Calculated properties

| Formula | Space group | Case | Functional | Remark | Result |
|---|---|---|---|---|---|
| Si–O bond scission by water in the low-k SiOCH cluster model Si(CH$_{3}$)(OH)$_{2}$–OH under aqueous conditions | - | microsolvated by 3 additional waters, in pure water, associative channel | DLPNO-CCSD(T)/CBS//B3LYP-D4 plus ωB97M-V/SMD solvation | this method missed its lab check; in ωB97M-V/SMD it lies below a neighboring minimum, so is no barrier from that side | relative Gibbs free energy of TS1 (Si-O bond forming and 2 H transfers, 25 °C, separated reactants set to zero) 121.8 kJ/mol; Gibbs free energy ΔG at 25 °C of the second transition state, involving cleavage of the Si–O bond and 2 hydrogen transfers, referenced to infinitely separated reactants 122.1 kJ/mol |
| reaction ZrCl* + H* → Zr* + HCl* on Al-terminated D023-ZrAl3(110) | - | - | RPBE//rev-vdW-DF2 | this method puts whole depositions too far uphill | reaction energy for separately adsorbed reactants and products 2.52 eV |
| Si(111) with a full monolayer of F, one bound to each top Si atom | - | surface F atom (bonded to Zr of the adsorbate; 0.1 Å above the adsorbate-free surface's top heavy atom) beside reacted ZrCl4 (split into Cl3FZr (with F from the slab, on F) and Cl (on Si)), adsorbate coverage of 0.87 per nm² | r2SCAN ΔSCF on r2SCAN+rVV10 geometries | its lab check passed, but had no case like this; an idealized termination; other products may be lower | F 1s BE (vs. E$_{vac}$ of the adsorbate-free surface, one-point calibration to experiment) 691.09 eV |
| siloxane-reconstructed bare α-quartz SiO$_{2}$(0001) after addition of HF at 0.7 nm⁻² | - | recoil ejection of SiF from the surface, 1.44 nm² cell, 0 K, initial velocity along the outward normal given to the whole SiF unit, which is anchored by 3 Si-O bonds and whose Si sits 1.52 Å below the top atom | PBEsol on r2SCAN geometries | not checked against measurements | frozen-fragment dissociation energy for loss of neutral SiF 16.14 eV |
| SiH$_{2}$N(CH$_{3}$)$_{2}$* → SiHN(CH$_{3}$)$_{2}$* + H* on Co/Si-terminated CoSi$_{2}$(110) | - | - | r2SCAN+rVV10//rev-vdW-DF2 | the same calculation in rev-vdW-DF2 missed its lab check | activation energy from the adsorbed reactant 0.08 eV |
| a-InGaZnO (In:Ga:Zn = 4:1:1) | - | H atom (neighbours In at 1.98 Å (which has 4 O), In at 2.01 Å (4 O), In at 2.12 Å (4 O); nearest O at 2.39 and 2.67 Å) at an O vacancy holding one H (charge -1; as H on metal; the missing O was bonded to 4 In; nearest metals In at 1.8 Å, In at 2.1 Å, In at 2.5 Å, In at 2.5 Å and Ga at 3.4 Å) | LAK on r2SCAN geometries | such values missed their lab check, which had only other elements; a learned potential made the glass; it may ionize in a larger cell; metals trap two of the electrons, and in HSE06 such forms are almost never as stable as charge +1 | ²H quadrupole coupling C_Q (eQV_zz/h) -0.036 MHz; quadrupolar asymmetry 0.44 |
| Ge(100)(2×1) with two Br atoms per dimer (one on each Ge) | - | etch step (*Ge)2GeBr2 + H2O(g) → (*Ge)GeBr2(OH) + *GeH (H2O breaking the Ge-Ge back bond; once the site has reacted with 1 Br2), simulation box with 1.28 nm² in-plane area | HSE06-D3(BJ)//r2SCAN+rVV10 with a ωB97M-V cluster correction | not checked against measurements; includes the strain of a crowded layer; one ligand starts as a bridge to another atom | initial-state adsorption energy E$_{ad}$ (negative for binding) -0.26 eV |
| isolated Zr adatom at the B-type step (triangular microfacet) on Ir(111) | - | - | transition-state theory on RPBE with r2SCAN+rVV10's prefactor | the same calculation in r2SCAN+rVV10 missed its lab check on barriers | hop frequency per pathway on the terrace at 25 °C 4.3e+06 s⁻¹; hop frequency per pathway on the terrace at 100 °C 6.2e+07 s⁻¹; hop frequency per pathway on the terrace at 250 °C 1.3e+09 s⁻¹; hop frequency per pathway on the terrace at 400 °C 7e+09 s⁻¹ |
| CoSi$_{2}$(110)/Pca2_1-Hf$_{0.5}$Zr$_{0.5}$O$_{2}$(001)/CoSi$_{2}$(110) heterostructure under short-circuit boundary conditions | - | thickness 8 cation planes, ordered alloy, CoSi$_{2}$ (fluorite structure) strained to the film, abrupt single-domain model, P relative to cubic fluorite | r2SCAN+rVV10 | the same calculation in HSE06 missed its lab check | electron barrier Φ$_{e}$ at the interface with positive bound polarization charge 1.99 eV |
| NbB$_{2}$ | P6/mmm | Ti replacing Nb (TiNb) | optB86b-vdW on r2SCAN geometries | not checked against measurements | heat of solution of titanium (references: bulk Ti and bulk Nb) -1.20 eV |
| the aqueous oxidation of the Ge-Ge bond of GeH3-GeH3 (a cluster model of germanium) by H2O2 with HF | - | 3 further explicit waters, etchant at 1 mol/L, its parts already together, one-step oxidation | r2SCAN-D4/SMD//B3LYP-D4 | this method missed its lab check; the change with temperature is unreliable; B3LYP-D4 and ωB97M-V disagree, so the saddle may be misplaced; ωB97M-V's barriers for Ge and SiGe are far above those from measured etch rates | decadic logarithm of the Eyring–Polanyi rate per bond in s⁻¹ at 80 °C with the pre-formed etchant complex at 1 mol dm⁻³ -4.1 |
| a-InGaO (In:Ga = 1:5) | - | O atom (bonded to 3 Ga; 3.95 Å from the defect) at interstitial H (charge -1; as a hydroxyl; nearest metals In at 2.5 Å, Ga at 2.6 Å, Ga at 2.6 Å, In at 3.0 Å and Ga at 3.2 Å) | LAK on r2SCAN geometries | such values missed their lab check; a learned potential made the glass; metals trap two of the electrons, and in HSE06 such forms are almost never as stable as charge +1 | nuclear quadrupole coupling constant C_Q of ¹⁷O 4.58 MHz |
| otherwise clean InP(110) surface | - | reaction C2H5* + H* → C2H6(g) (recombinative desorption) at two top atoms that face each other across a trough (In-C2H5 and P-H), slab model with a 1.47 nm² lateral cell | r2SCAN+rVV10 | - | QTAIM (Bader) charge of the reacting In atom at the transition state 0.97 e; QTAIM (Bader) charge of the reacting P atom at the transition state -0.76 e; QTAIM (Bader) charge of the reacting H atom at the transition state 0.11 e; QTAIM (Bader) charge of the reacting C atom at the transition state -0.38 e |
| aluminum vacancy near the interface of (0001)-oriented Al$_{0.25}$Ga$_{0.75}$N with Al$_{2}$O$_{3}$ | - | depth 0.8 Å in Al$_{0.25}$Ga$_{0.75}$N, interface 1 = Ga-polar (0001) Al$_{0.25}$Ga$_{0.75}$N meeting Al$_{2}$O$_{3}$, 3 N + 1 O nearest neighbours | HSE06 | one site in one model; includes a wider rearrangement of the stack; not converged with the cell's size; a broken-symmetry spin state; this method missed its lab check | effective correlation energy U (negative for negative-U behavior), charge state +1 0.83 eV; effective correlation energy U (negative for negative-U behavior), charge state 0 -1.40 eV |
| HCl adsorbed on Si-terminated TaSi2(10-12) precovered with 5.2 Cl per nm² | - | 1.53 nm² cell | rev-vdW-DF2 | this method missed its lab check on clean surfaces | adsorption energy E$_{ads}$ (negative = bound) -0.34 eV; coverage-induced change in adsorption energy from the clean surface (positive if weaker) -0.10 eV |
| AlN (wurtzite), B content 4.17% and Lu content 4.17% of cation sites | - | σ = 0, Al$_{44}$B$_{2}$Lu$_{2}$N$_{48}$ SQS (one configuration), lowest path found for P reversal of 48 f.u., no constraint on the path | PBEsol | not checked against measurements | ΔE$_{sw}$ (switching barrier) 80.8 meV per formula unit |